Relaxed structures from a DFT study of Rh(CH2CHCH2) adsorbed on Rh(100)

They can include metastable forms and reference structures, such as a clean host or a free molecule. Learned potentials proposed many of the starting structures, and made any amorphous part.

A slab (C3H5Rh81), relaxed in rev-vdW-DF2 with the first 48 atoms held:
89
Lattice="10.7803 0 0 0 10.7803 0 0 0 25" pbc="T T F"
Rh 0 0 6
Rh 2.695 0 6
Rh 5.39 0 6
Rh 8.085 0 6
Rh 0 2.695 6
Rh 2.695 2.695 6
Rh 5.39 2.695 6
Rh 8.085 2.695 6
Rh 0 5.39 6
Rh 2.695 5.39 6
Rh 5.39 5.39 6
Rh 8.085 5.39 6
Rh 0 8.085 6
Rh 2.695 8.085 6
Rh 5.39 8.085 6
Rh 8.085 8.085 6
Rh 1.347 1.347 7.906
Rh 4.043 1.347 7.906
Rh 6.738 1.347 7.906
Rh 9.433 1.347 7.906
Rh 1.347 4.043 7.906
Rh 4.043 4.043 7.906
Rh 6.738 4.043 7.906
Rh 9.433 4.043 7.906
Rh 1.347 6.738 7.906
Rh 4.043 6.738 7.906
Rh 6.738 6.738 7.906
Rh 9.433 6.738 7.906
Rh 1.347 9.433 7.906
Rh 4.043 9.433 7.906
Rh 6.738 9.433 7.906
Rh 9.433 9.433 7.906
Rh 0 0 9.811
Rh 2.695 0 9.811
Rh 5.39 0 9.811
Rh 8.085 0 9.811
Rh 0 2.695 9.811
Rh 2.695 2.695 9.811
Rh 5.39 2.695 9.811
Rh 8.085 2.695 9.811
Rh 0 5.39 9.811
Rh 2.695 5.39 9.811
Rh 5.39 5.39 9.811
Rh 8.085 5.39 9.811
Rh 0 8.085 9.811
Rh 2.695 8.085 9.811
Rh 5.39 8.085 9.811
Rh 8.085 8.085 9.811
Rh 1.347 1.344 11.717
Rh 4.045 1.343 11.723
Rh 6.745 1.349 11.727
Rh 9.427 1.358 11.731
Rh 1.359 4.047 11.727
Rh 4.05 4.045 11.738
Rh 9.441 4.039 11.734
Rh 1.343 6.742 11.729
Rh 4.049 6.736 11.737
Rh 9.42 6.723 11.747
Rh 1.341 9.437 11.718
Rh 4.037 9.431 11.726
Rh 6.735 9.425 11.732
Rh 9.429 9.43 11.726
Rh 6.739 4.045 11.755
Rh 6.742 6.731 11.751
Rh 0.027 2.686 13.543
Rh 2.688 2.689 13.545
Rh 5.378 2.659 13.536
Rh 0.031 5.39 13.543
Rh 2.686 10.779 13.548
Rh 5.392 10.772 13.547
Rh 10.777 0.002 13.553
Rh 8.108 2.644 13.615
Rh 2.681 5.376 13.588
Rh 0 8.096 13.55
Rh 2.667 8.105 13.605
Rh 5.396 8.118 13.593
Rh 8.086 8.104 13.552
Rh 8.088 10.775 13.551
Rh 5.428 5.329 13.683
Rh 8.108 5.407 13.677
Rh 4.029 6.776 15.242
C 8.246 4.191 15.488
H 7.82 3.148 15.574
C 5.867 5.054 15.723
C 7.316 5.257 15.721
H 9.248 4.268 15.914
H 5.536 4.028 15.952
H 7.695 6.173 16.186
H 5.351 5.765 16.435

A slab (C3H5Rh81), relaxed in rev-vdW-DF2 with the first 48 atoms held:
89
Lattice="10.7803 0 0 0 10.7803 0 0 0 25" pbc="T T F"
Rh 0 0 6
Rh 2.695 0 6
Rh 5.39 0 6
Rh 8.085 0 6
Rh 0 2.695 6
Rh 2.695 2.695 6
Rh 5.39 2.695 6
Rh 8.085 2.695 6
Rh 0 5.39 6
Rh 2.695 5.39 6
Rh 5.39 5.39 6
Rh 8.085 5.39 6
Rh 0 8.085 6
Rh 2.695 8.085 6
Rh 5.39 8.085 6
Rh 8.085 8.085 6
Rh 1.347 1.347 7.906
Rh 4.043 1.347 7.906
Rh 6.738 1.347 7.906
Rh 9.433 1.347 7.906
Rh 1.347 4.043 7.906
Rh 4.043 4.043 7.906
Rh 6.738 4.043 7.906
Rh 9.433 4.043 7.906
Rh 1.347 6.738 7.906
Rh 4.043 6.738 7.906
Rh 6.738 6.738 7.906
Rh 9.433 6.738 7.906
Rh 1.347 9.433 7.906
Rh 4.043 9.433 7.906
Rh 6.738 9.433 7.906
Rh 9.433 9.433 7.906
Rh 0 0 9.811
Rh 2.695 0 9.811
Rh 5.39 0 9.811
Rh 8.085 0 9.811
Rh 0 2.695 9.811
Rh 2.695 2.695 9.811
Rh 5.39 2.695 9.811
Rh 8.085 2.695 9.811
Rh 0 5.39 9.811
Rh 2.695 5.39 9.811
Rh 5.39 5.39 9.811
Rh 8.085 5.39 9.811
Rh 0 8.085 9.811
Rh 2.695 8.085 9.811
Rh 5.39 8.085 9.811
Rh 8.085 8.085 9.811
Rh 1.342 1.347 11.718
Rh 6.741 1.347 11.727
Rh 9.433 1.343 11.725
Rh 4.039 1.352 11.718
Rh 1.347 4.044 11.723
Rh 6.74 4.043 11.731
Rh 9.439 4.034 11.714
Rh 4.049 4.051 11.73
Rh 1.351 6.745 11.741
Rh 4.043 6.741 11.75
Rh 9.429 6.735 11.738
Rh 1.351 9.429 11.735
Rh 4.046 9.43 11.741
Rh 6.728 9.428 11.746
Rh 9.424 9.428 11.736
Rh 6.735 6.744 11.752
Rh 2.682 0.031 13.542
Rh 5.383 0.035 13.542
Rh 2.693 2.695 13.548
Rh 5.386 2.693 13.548
Rh 8.094 2.694 13.547
Rh 2.688 5.365 13.547
Rh -0.001 0.002 13.554
Rh 8.088 0.001 13.553
Rh 0.004 2.692 13.552
Rh 5.386 5.349 13.591
Rh 8.113 5.349 13.601
Rh 0 5.379 13.552
Rh 2.645 8.085 13.607
Rh 8.088 8.104 13.6
Rh 10.765 8.088 13.553
Rh 5.321 8.155 13.702
Rh 6.783 6.738 15.274
H 3.124 8.152 15.538
C 4.257 8.259 15.541
H 4.493 9.262 15.928
H 4.318 6.209 16.305
C 4.879 7.151 16.281
C 5.988 7.299 17.149
H 6.373 8.299 17.378
H 6.191 6.531 17.901

A slab (C3H5Rh81), relaxed in rev-vdW-DF2 with the first 48 atoms held:
89
Lattice="10.7803 0 0 0 10.7803 0 0 0 25" pbc="T T F"
Rh 0 0 6
Rh 2.695 0 6
Rh 5.39 0 6
Rh 8.085 0 6
Rh 0 2.695 6
Rh 2.695 2.695 6
Rh 5.39 2.695 6
Rh 8.085 2.695 6
Rh 0 5.39 6
Rh 2.695 5.39 6
Rh 5.39 5.39 6
Rh 8.085 5.39 6
Rh 0 8.085 6
Rh 2.695 8.085 6
Rh 5.39 8.085 6
Rh 8.085 8.085 6
Rh 1.347 1.347 7.906
Rh 4.043 1.347 7.906
Rh 6.738 1.347 7.906
Rh 9.433 1.347 7.906
Rh 1.347 4.043 7.906
Rh 4.043 4.043 7.906
Rh 6.738 4.043 7.906
Rh 9.433 4.043 7.906
Rh 1.347 6.738 7.906
Rh 4.043 6.738 7.906
Rh 6.738 6.738 7.906
Rh 9.433 6.738 7.906
Rh 1.347 9.433 7.906
Rh 4.043 9.433 7.906
Rh 6.738 9.433 7.906
Rh 9.433 9.433 7.906
Rh 0 0 9.811
Rh 2.695 0 9.811
Rh 5.39 0 9.811
Rh 8.085 0 9.811
Rh 0 2.695 9.811
Rh 2.695 2.695 9.811
Rh 5.39 2.695 9.811
Rh 8.085 2.695 9.811
Rh 0 5.39 9.811
Rh 2.695 5.39 9.811
Rh 5.39 5.39 9.811
Rh 8.085 5.39 9.811
Rh 0 8.085 9.811
Rh 2.695 8.085 9.811
Rh 5.39 8.085 9.811
Rh 8.085 8.085 9.811
Rh 4.04 1.344 11.738
Rh 6.732 1.339 11.737
Rh 9.428 1.348 11.725
Rh 1.339 1.354 11.714
Rh 1.349 4.043 11.723
Rh 4.05 4.046 11.741
Rh 6.734 4.046 11.735
Rh 9.433 4.037 11.718
Rh 1.356 6.744 11.73
Rh 4.046 6.739 11.749
Rh 6.735 6.741 11.741
Rh 9.437 6.734 11.718
Rh 1.348 9.435 11.731
Rh 6.733 9.423 11.746
Rh 9.433 9.436 11.727
Rh 4.049 9.43 11.752
Rh -0.001 0.009 13.547
Rh 0 5.388 13.548
Rh 2.671 5.383 13.546
Rh 8.117 5.377 13.542
Rh 8.121 8.078 13.542
Rh 10.778 8.081 13.548
Rh 2.655 0.028 13.601
Rh 5.408 0.003 13.6
Rh 8.086 0.003 13.553
Rh 2.684 2.695 13.552
Rh 5.393 2.681 13.553
Rh 8.087 2.694 13.555
Rh 10.777 2.699 13.552
Rh 5.39 5.34 13.608
Rh 2.653 8.081 13.59
Rh 5.461 8.017 13.702
Rh 4.042 9.476 15.274
H 5.459 5.813 15.535
C 5.565 6.948 15.536
H 6.566 7.184 15.926
H 3.514 7.008 16.297
C 4.455 7.569 16.275
C 4.602 8.675 17.148
H 5.602 9.059 17.38
H 3.833 8.874 17.9

A slab (C3H5Rh81), relaxed in rev-vdW-DF2 with the first 48 atoms held:
89
Lattice="10.7803 0 0 0 10.7803 0 0 0 25" pbc="T T F"
Rh 0 0 6
Rh 2.695 0 6
Rh 5.39 0 6
Rh 8.085 0 6
Rh 0 2.695 6
Rh 2.695 2.695 6
Rh 5.39 2.695 6
Rh 8.085 2.695 6
Rh 0 5.39 6
Rh 2.695 5.39 6
Rh 5.39 5.39 6
Rh 8.085 5.39 6
Rh 0 8.085 6
Rh 2.695 8.085 6
Rh 5.39 8.085 6
Rh 8.085 8.085 6
Rh 1.347 1.347 7.906
Rh 4.043 1.347 7.906
Rh 6.738 1.347 7.906
Rh 9.433 1.347 7.906
Rh 1.347 4.043 7.906
Rh 4.043 4.043 7.906
Rh 6.738 4.043 7.906
Rh 9.433 4.043 7.906
Rh 1.347 6.738 7.906
Rh 4.043 6.738 7.906
Rh 6.738 6.738 7.906
Rh 9.433 6.738 7.906
Rh 1.347 9.433 7.906
Rh 4.043 9.433 7.906
Rh 6.738 9.433 7.906
Rh 9.433 9.433 7.906
Rh 0 0 9.811
Rh 2.695 0 9.811
Rh 5.39 0 9.811
Rh 8.085 0 9.811
Rh 0 2.695 9.811
Rh 2.695 2.695 9.811
Rh 5.39 2.695 9.811
Rh 8.085 2.695 9.811
Rh 0 5.39 9.811
Rh 2.695 5.39 9.811
Rh 5.39 5.39 9.811
Rh 8.085 5.39 9.811
Rh 0 8.085 9.811
Rh 2.695 8.085 9.811
Rh 5.39 8.085 9.811
Rh 8.085 8.085 9.811
Rh 1.357 1.334 11.741
Rh 4.048 1.347 11.734
Rh 9.442 1.347 11.723
Rh 6.754 1.363 11.702
Rh 1.348 4.034 11.736
Rh 4.04 4.043 11.74
Rh 9.433 4.04 11.721
Rh 6.736 4.053 11.725
Rh 1.346 6.74 11.736
Rh 6.723 6.749 11.737
Rh 9.421 6.736 11.718
Rh 6.738 9.441 11.728
Rh 9.434 9.436 11.725
Rh 4.033 6.741 11.751
Rh 1.355 9.425 11.751
Rh 4.041 9.433 11.755
Rh 8.093 0.014 13.547
Rh 5.407 2.697 13.547
Rh 10.756 5.374 13.541
Rh 8.074 8.084 13.548
Rh 10.733 8.079 13.54
Rh 0.001 0.002 13.557
Rh 2.707 0.006 13.611
Rh 5.455 0.062 13.594
Rh 2.696 2.675 13.557
Rh 8.09 2.701 13.551
Rh 10.778 2.689 13.552
Rh 2.687 5.38 13.605
Rh 5.399 5.39 13.553
Rh 8.084 5.39 13.551
Rh 5.415 8.106 13.604
Rh 2.572 7.978 13.736
Rh 4.017 9.372 15.222
C 2.602 5.853 15.664
C 2.297 7.272 15.862
H 1.225 7.517 15.908
H 1.784 5.176 15.959
H 3.574 5.535 16.071
C 3.165 8.152 16.64
H 4.022 7.667 17.134
H 2.64 8.873 17.288
